formula & symmetry & case & method & result \\
\hline
MoB3 (molybdenum triboride) & R-3m, no. 166 & (01-15) surface & r2SCAN meta-GGA & surface energy 3.26 J/m2 \\
ScSe2S & Cmcm & - & optB86b-vdW & barrier to sliding 2.70 meV/Å²; barrier to sliding, at the harder gap if there are two 2.70 meV/Å² \\